Simulation summary

PET-MAD-S 1.6 (machine-learned potential) gives In3PAsN (Imm2, No. 44) a G_Hill of 33.58 GPa, an E_VRH of 88.23 GPa, a Poisson's ratio (Hill) of 0.314, a HV (empirical estimate) of 5.070 GPa, a speed of sound (longitudinal, polycrystalline) of 4.668 km s⁻¹ and an isotropic aggregate VS of 2.432 km s⁻¹.
PET-OMAD-S+D3(BJ) (machine-learned potential) predicts that HfSe2Br2 (P-1, No. 2) has a G_Hill of 19.19 GPa, an E_VRH of 47.66 GPa, a max. Γ phonon freq. (computed cell) of 310.2 cm-1 and a Poisson's ratio (Hill) of 0.242.
SevenNet-l3i5 (machine-learned potential) gives ordered Cu2FeSi0.5Ge0.5S4 (Pm, No. 6) a G_Hill of 24.69 GPa, an E_VRH of 66.93 GPa, a Poisson's ratio (Hill) of 0.356, a speed of sound (longitudinal, polycrystalline) of 5.199 km s⁻¹, an isotropic aggregate VS of 2.461 km s⁻¹ and a Debye temperature from elastic wave velocities of 312.2 K.
PET-MAD-S 1.6 (machine-learned potential) predicts that SnPtSe (Pca2_1, No. 29) has a G_Hill of 57.92 GPa, an E_VRH of 147.2 GPa, a Poisson's ratio (Hill) of 0.271, a speed of sound (longitudinal, polycrystalline) of 4.225 km s⁻¹, an isotropic aggregate VS of 2.370 km s⁻¹ and a Debye temperature from elastic wave velocities of 284.2 K.
PBEsol predicts that Sn2HgBeAs4 (I-4, No. 82) has a G_Hill of 31.03 GPa, an E_VRH of 79.56 GPa, a second-order elastic constant C11 of 87.49 GPa, a second-order elastic constant C12 of 47.49 GPa, a second-order elastic constant C13 of 46.62 GPa and a second-order elastic constant C33 of 90.79 GPa.
PET-MAD-S 1.6 (machine-learned potential) predicts that MoWGe2Si2 (C2/m) has a G_Hill of 157.2 GPa, an E_VRH of 367.3 GPa, a Poisson's ratio (Hill) of 0.168, a speed of sound (longitudinal, polycrystalline) of 6.471 km s⁻¹, an isotropic aggregate VS of 4.086 km s⁻¹ and a Debye temperature from elastic wave velocities of 553.5 K.
SevenNet-l3i5 (machine-learned potential) gives NiPd2V (P4/mmm, No. 123) a G_Hill of 47.52 GPa, an E_VRH of 131.0 GPa, a second-order elastic constant C11 of 277.6 GPa, a second-order elastic constant C12 of 132.1 GPa, a second-order elastic constant C13 of 149.7 GPa and a second-order elastic constant C33 of 208.2 GPa.
PET-OMat-S (machine-learned potential) gives Sr2MnTeO6 (Fm-3m) (remark: not the ground state) a G_Hill of 63.06 GPa, an E_VRH of 159.8 GPa, a second-order elastic constant C11 of 196.5 GPa, a second-order elastic constant C12 of 73.32 GPa, a second-order elastic constant C44 of 64.04 GPa and a Poisson's ratio (Hill) of 0.267.
MACE-MPA-0 (machine-learned potential) gives Sn3Pd2 (P-3m1, No. 164) a G_Hill of 13.37 GPa, an E_VRH of 37.81 GPa, a second-order elastic constant C11 of 89.48 GPa, a second-order elastic constant C12 of 66.27 GPa, a second-order elastic constant C13 of 66.95 GPa and a second-order elastic constant C33 of 83.49 GPa.
PET-OMat-S+D3(BJ) (machine-learned potential) predicts that Al6AsN5 (P31m, No. 157) has a G_Hill of 92.84 GPa, an E_VRH of 234.2 GPa, a max. Γ phonon freq. (computed cell) of 718.2 cm-1, a mixing energy relative to AlN and AlAs in the P63mc structure of 162.4 meV atom⁻¹, a Poisson's ratio (Hill) of 0.262 and a speed of sound (longitudinal, polycrystalline) of 8.969 km s⁻¹.
PBEsol predicts that NaCaLaBr6 (P3) has a G_Hill of 15.08 GPa, an E_VRH of 39.60 GPa, a second-order elastic constant C11 of 51.41 GPa, a second-order elastic constant C12 of 22.92 GPa and a second-order elastic constant C13 of 30.19 GPa.
SOGGA11 predicts that Sn2GeSe3 (P3m1, No. 156) (remark: doubtful: differences from other cells or methods may come from unequal k-meshes, smearings or other settings) has a G_Hill of 33.42 GPa, an E_VRH of 86.75 GPa, a second-order elastic constant C11 of 114.6 GPa, a second-order elastic constant C12 of 30.72 GPa, a second-order elastic constant C13 of 64.92 GPa and a second-order elastic constant C33 of 96.36 GPa.
PET-OMat-S (machine-learned potential) gives AgSc3Mg2 (P4/mmm, No. 123) a G_Hill of 24.66 GPa, an E_VRH of 64.23 GPa, a second-order elastic constant C11 of 72.09 GPa, a second-order elastic constant C12 of 50.10 GPa, a second-order elastic constant C13 of 46.50 GPa and a second-order elastic constant C33 of 60.38 GPa.
PET-OMat-S (machine-learned potential) gives SnCu2S2Se (Cmc2_1, No. 36) a G_Hill of 23.51 GPa, an E_VRH of 62.51 GPa, a Poisson's ratio (Hill) of 0.329, a speed of sound (longitudinal, polycrystalline) of 4.302 km s⁻¹, an isotropic aggregate VS of 2.170 km s⁻¹ and a Debye temperature from elastic wave velocities of 260.3 K.
PET-OMat-S (machine-learned potential) predicts that Cd3Mn3S2Se4 (P-3m1) (remark: not the ground state) has a G_Hill of 30.13 GPa, an E_VRH of 77.54 GPa, a second-order elastic constant C11 of 100.3 GPa, a second-order elastic constant C12 of 39.27 GPa, a second-order elastic constant C13 of 40.89 GPa and a second-order elastic constant C33 of 102.4 GPa.
PET-OMAD-S (machine-learned potential) predicts that ordered Sc0.5Al0.5N (P4/nmm, No. 129) has a G_Hill of 173.1 GPa, an E_VRH of 409.2 GPa, a second-order elastic constant C11 of 441.9 GPa, a second-order elastic constant C12 of 43.48 GPa, a second-order elastic constant C13 of 133.3 GPa and a second-order elastic constant C33 of 435.2 GPa.
PBEsol gives ordered InP0.5Sb0.5 (Pmc2_1, No. 26) a G_Hill of 24.41 GPa, an E_VRH of 63.40 GPa, a Poisson's ratio (Hill) of 0.299, a HV (empirical estimate) of 3.685 GPa, a speed of sound (longitudinal, polycrystalline) of 3.990 km s⁻¹ and an isotropic aggregate VS of 2.137 km s⁻¹.
PET-MAD-S 1.6 (machine-learned potential) predicts that Cd5HgSSe5 (R3) has a G_Hill of 14.34 GPa, an E_VRH of 39.23 GPa, a second-order elastic constant C11 of 69.83 GPa, a second-order elastic constant C12 of 41.29 GPa, a second-order elastic constant C13 of 35.78 GPa and a second-order elastic constant C33 of 78.39 GPa.
PET-MAD-S 1.6 (machine-learned potential) predicts that Bi2PbSnO6 (R-3) has a G_Hill of 34.22 GPa, an E_VRH of 88.09 GPa, a second-order elastic constant C11 of 130.8 GPa, a second-order elastic constant C12 of 72.53 GPa, a second-order elastic constant C13 of 27.70 GPa and a second-order elastic constant C33 of 114.9 GPa.
PBEsol predicts that Ga7NAs6 (R3, No. 146) has a G_Hill of 46.59 GPa, an E_VRH of 116.6 GPa, a second-order elastic constant C11 of 148.4 GPa, a second-order elastic constant C12 of 46.99 GPa and a second-order elastic constant C13 of 38.13 GPa.
PBEsol predicts that Cs2Na3LiAs2 (Pm) has a G_Hill of 6.95 GPa, an E_VRH of 18.11 GPa, a Poisson's ratio (Hill) of 0.303, a speed of sound (longitudinal, polycrystalline) of 2.749 km s⁻¹, an isotropic aggregate VS of 1.462 km s⁻¹ and a Debye temperature from elastic wave velocities of 154.2 K.
Stillinger-Weber (force field) predicts that ordered Cd0.8Hg0.2Te (I-4, No. 82) has a G_Hill of 18.73 GPa, an E_VRH of 49.00 GPa, a second-order elastic constant C11 of 64.65 GPa, a second-order elastic constant C12 of 30.13 GPa, a second-order elastic constant C13 of 32.91 GPa and a second-order elastic constant C33 of 61.86 GPa.
r2SCAN gives PbMg4Te2Se3 (Cm) a G_Hill of 9.79 GPa, an E_VRH of 26.95 GPa, a Poisson's ratio (Hill) of 0.377, a speed of sound (longitudinal, polycrystalline) of 3.412 km s⁻¹ and an isotropic aggregate VS of 1.517 km s⁻¹.
MACE-MPA-0 (machine-learned potential) predicts that ordered Ti2In0.5Ga0.5 (C2/m, No. 12) has a G_Hill of 44.77 GPa, an E_VRH of 119.1 GPa, a Poisson's ratio (Hill) of 0.331, a speed of sound (longitudinal, polycrystalline) of 5.438 km s⁻¹, an isotropic aggregate VS of 2.736 km s⁻¹ and a Debye temperature from elastic wave velocities of 352.5 K.
PET-OMat-S+D3(BJ) (machine-learned potential) gives Sn2MgBeAs4 (I-4, No. 82) a G_Hill of 28.22 GPa, an E_VRH of 72.80 GPa, a second-order elastic constant C11 of 78.84 GPa, a second-order elastic constant C12 of 47.15 GPa, a second-order elastic constant C13 of 44.76 GPa and a second-order elastic constant C33 of 88.81 GPa.
SevenNet-l3i5+D3(BJ) (machine-learned potential) gives PN2F5 (P1, No. 1) (remark: doubtful: it relaxed to a cell whose proportions differ from the given one's by over 8%) a G_Hill of 2.29 GPa, an E_VRH of 6.07 GPa and a Poisson's ratio (Hill) of 0.323.
SevenNet-l3i5 (machine-learned potential) predicts that TiLu2O5 (C2/c, No. 15) has a G_Hill of 64.16 GPa, an E_VRH of 168.9 GPa, a Poisson's ratio (Hill) of 0.317, a speed of sound (longitudinal, polycrystalline) of 5.541 km s⁻¹, an isotropic aggregate VS of 2.871 km s⁻¹ and a Debye temperature from elastic wave velocities of 409.6 K.
MACE-MPA-0 (machine-learned potential) gives TlAuYLi (F-43m, No. 216) a G_Hill of 29.51 GPa, an E_VRH of 77.63 GPa, a second-order elastic constant C11 of 92.20 GPa, a second-order elastic constant C12 of 58.91 GPa, a second-order elastic constant C44 of 43.29 GPa and a Poisson's ratio (Hill) of 0.315.
MACE-MPA-0+D3(BJ) (machine-learned potential) gives AuAgCs3I (I4/mmm, No. 139) a G_Hill of 7.19 GPa, an E_VRH of 18.01 GPa, a max. Γ phonon freq. (computed cell) of 77.98 cm-1, a mixing energy relative to Cs3Au2I and Cs3Ag2I in the P4/mmm structure of 1.128 meV atom⁻¹, a Poisson's ratio (Hill) of 0.252 and a speed of sound (longitudinal, polycrystalline) of 1.991 km s⁻¹.
PET-OMAD-S (machine-learned potential) predicts that Hg5CdSe3Te3 (P3m1, No. 156) has a G_Hill of 12.56 GPa, an E_VRH of 34.44 GPa, a second-order elastic constant C11 of 61.68 GPa, a second-order elastic constant C12 of 39.04 GPa, a second-order elastic constant C13 of 30.82 GPa and a second-order elastic constant C33 of 74.60 GPa.
PBEsol predicts that TiCdK2O4 (I-4, No. 82) has a G_Hill of 12.53 GPa, an E_VRH of 34.32 GPa, a second-order elastic constant C11 of 98.61 GPa, a second-order elastic constant C12 of 36.03 GPa and a second-order elastic constant C13 of 46.39 GPa.
PET-MAD-S 1.6+D3(BJ) (machine-learned potential) predicts that ordered Ga0.8Al0.2As (R3m, No. 160) has a G_Hill of 40.89 GPa, an E_VRH of 101.9 GPa, a Poisson's ratio (Hill) of 0.246, a HV (empirical estimate) of 6.174 GPa, a speed of sound (longitudinal, polycrystalline) of 4.913 km s⁻¹ and an isotropic aggregate VS of 2.851 km s⁻¹.